Computed values

Task: estimate the AM05 result for sphalerite-type cadmium selenide.
Answer: hole mass (harmonic mean over directions) 0.150 m_e
Measurements on CdSe (P63mc) find a hole mass of 0.6 m_e.